GaTa2C [R3m, rhombohedral] was studied in DFT-PBEsol, where its E_f equals -0.6 eV/atom.

Within DFT-HSE06, an As dopant on a Sn site (AsSn) in Sn3Ti5 [P63/mcm, hexagonal] (1 in 12) is found to have a density of electronic states g(E) within roughly 0.4 eV on either side of the Fermi level of 0.535 states/eV per atom.